Computed values

| Crystal | Symmetry | Method | Result |
|---|---|---|---|
| CuBiO2 | P6_3/mmc | r2SCAN shifted to the HSE06 gap | refractive index at long wavelengths 2.36; electronic permittivity 5.57; refractive index at 589 nm 2.52; birefringence at long wavelengths 0.169; birefringence at 589 nm 0.233; onset of direct absorption at 1 per μm 2.69 eV |
| Zn2AuIr | P4/mmm | DFT (r2SCAN) | states at Fermi level with spin-orbit coupling 0.23 per eV per atom |
| Li5Rb2B7O14 | Ama2 | DFT (r2SCAN) | elastic constant (C11) 46.0 GPa; elastic constant (C12) 10.7 GPa; elastic constant (C13) 10.5 GPa; elastic constant (C22) 130 GPa; elastic constant (C23) 26.4 GPa; elastic constant (C33) 181 GPa |
| Pt6RhMo | C2/m | DFT (r2SCAN) | field gradient Vzz (Mo) 2.03 ×10²¹ V/m²; field gradient's asymmetry (Mo) 0.86; quadrupole coupling size (Mo) 1.08 MHz; highest NQR line (Mo) 0.293 MHz; field gradient Vzz (Rh) 3.26 ×10²¹ V/m²; field gradient's asymmetry (Rh) 0.81 |